DFT results

Compound  Symmetry  System  Theory  CBM effective mass [m_e]
C11H7N  P2_1, no. 4  +2.25% biaxial strain parallel to (001)  HSE06+D3(BJ)  3.05